Within PBE, the K2HgAs (10-10) surface [P63/mmc] (9.0 Å film) is found to have a CBM depth below vacuum of 2.15 eV.

Within PBE, a neutral Ni vacancy (site 1 of 3) in Ni3SO6 [R3] (40-atom cell) is found to have a total spin moment m_s of the cell of 8 μB and a max. atomic spin moment m_s of 1.355 μB.

the In2GaAlN4 (11-20) surface [R3m] (6.7 Å film) was studied in SCAN, where its IP equals 5.56 eV.

Within LDA, a (100) film of FeCoNi (about 12 Å thick ({0001} on the underlying hexagonal axes), with Rh for the outermost Co) is found to have a theoretical energy band gap of 0.00 eV.